Simulation summary

formula  symmetry  system  functional  remark  result
α-cristobalite SiO2(101) with a single-silanol density of 4.9 nm⁻²  -  band of the O-H stretch of OH bonded to Ta (one mode per cell) at the reacting site after the step Ta-O-H* + HfCl4 → Ta-O-HfCl3* + HCl (earlier: TaCl5 binds at O-H and loses Cl as HCl, then H2O replaces the grafted group's Cl with OH, releasing HCl (four times)), 1.6 nm² per periodic cell  rev-vdW-DF2  such values missed their lab check in r2SCAN+rVV10; the product may have lower forms  band position (harmonic approximation) 3711 cm-1
(0001)-oriented β-Si3N4 with 6.0 NH2 and 6.0 NH surface species per nm²  -  band of the wag of NH2 bonded to Hf and Si (the lower in wavenumber of 2 such; one mode per cell) at the reacting site after the step N-H* + N-HfCl3* → (N)2HfCl2* + HCl (earlier: HfCl4 binds at N-H and loses Cl as HCl), 1.5 nm² per periodic cell  rev-vdW-DF2  such values missed their lab check in r2SCAN+rVV10; the product may have lower forms; less sure, as it couples to atoms that were held  band position (harmonic approximation) 753 cm-1
zinc-blende SiGe  F-43m  P on Ge's site next to interstitial F, an ordered alloy, charge 0, C3v symmetry, local vibrational mode: the 2nd highest of 5, 2-fold degenerate  RPBE at r²SCAN's lattice  -  harmonic vibrational frequency (64-site supercell, single k-point) 434 cm-1
monoclinic zirconium(IV) oxide  P21/c, #14  hafnium–silicon complex (Hf_{Zr}–Si_{Zr}), charge 0, C1 symmetry, local vibrational mode: the 3rd highest of 3  r2SCAN  its lab check passed, but had no case like this; the structure may be metastable in r2SCAN; may lie within the host's longitudinal optical band  harmonic wavenumber ν̃ 835 cm-1; harmonic vibrational frequency with silicon-30 substituted for the defect's silicon-28 atom 825 cm-1